1. bare Ir(111), ordered monolayer of the phosphonic acid C6H2F5O3P (R-PO(OH)2 → RPO3H* + ½ H2, R = pentafluorophenyl): optB88-vdW on rev-vdW-DF2 geometries (remark: not checked against measurements; a thicker slab probably binds a little more strongly; a small difference, which magnifies errors) reaction energy per added molecule (on going from 2.62 to 3.14 per nm², negative if favourable) -2.6 eV, reaction energy per added molecule (on going from 3.14 to 3.93 per nm², negative if favourable) -2.5 eV
2. hexagonal GaN, beryllium–magnesium defect pair (Be_Ga–Mg_Ga), net spin moment: 1 μB for charge +1, 0 μB for charge 0: DD-r2SCAN (remark: one charge is never the lowest (negative U); the spin is unsure; such values missed their lab check) effective phonon energy (charge +1, along the +1/0 configuration coordinate) 52 meV, relaxation energy (charge 0, from the geometry of charge +1) 1.20 eV, Huang Rhys factor (charge 0, from the geometry of charge +1) 26, effective phonon energy (charge 0, along the +1/0 configuration coordinate) 44 meV, emission width at 0 K (electron capture at charge +1) 0.59 eV
3. fourth transition state in the aqueous oxidation of the Si-H bond of SiH(NH2)2-H (a cluster model of hydrogen-rich nitride or polysilazane) by HO2⁻, 3 further explicit waters, etchant at 1 mol/L, multistep oxidation; at this point: H-O forms, Si-H breaks, O-O breaks and H transfer: B3LYP-D4/C-PCM Si-H distance (bond to the leaving group) 1.626 Å, magnitude of the imaginary frequency 717 cm-1
4. Co replacing Al at the Σ7 (321) symmetric tilt boundary about [-111] in CsCl-type RuAl, solute on the Al site 2.3 Å away from the interface plane, boundary area of 1.00 nm² per solute atom: r²SCAN (remark: not checked against measurements) segregation energy from a substitutional site in bulk RuAl (negative if bound) -0.06 eV